Calculated properties

crystal  space group  theory  remark  enthalpy of mixing ΔH_mix from the Pm end members Sn4S3Se3Te2 and Sn4O3Se3Te2 [meV/atom]
Sn4S2OSe3Te2  Pm  r²SCAN+rVV10  doubtful: the cell and its end members may not have kept one structure  24.68